Simulation summary

compound	symmetry	case	functional	result
ZnBe₂Te₃	Cc	(010) face, ZnBeTe termination above Te	r²SCAN	surface energy per unit area 0.4 J m⁻²
Al2Se2S	C2/m	-	r2SCAN+rVV10	energy per unit area required to peel a layer from the bulk 15.7 meV/Å²; exfoliation energy 36 meV per atom; monolayer E_vac − E_VBM 6.55 eV; monolayer electron affinity 3.96 eV